DFT results

| crystal | space group | method | result |
|---|---|---|---|
| HfTa2P | Cmcm | r²SCAN | colour CIELAB (L*) 76; colour CIELAB (a*) 2; colour CIELAB (b*) 2; colour CIELAB (C*) 3 |
| Rb2Sc2NpSe6 | C2/m | r2SCAN+rVV10 shifted to the HSE06 gap | computed onset above band gap 0.30 eV; onset of direct absorption at 10 per μm 3.09 eV; direct absorption at 589 nm 0.00 per μm; efficiency of an ideal solar cell 0.5 μm thick by direct absorption 10.4 % |
| SrLa₂Sn₂ | P4/mbm, No. 127 | r²SCAN | formation energy -0.77 eV per atom |
| Sr2CuAu3Sn4 | P-4m2 | r²SCAN | interband ε2 (0.5 eV) 59; interband ε2 (0.75 eV) 28; interband ε2 (1 eV) 17; interband ε2 (1.25 eV) 25; interband ε2 (1.5 eV) 14; interband ε2 (2 eV) 10 |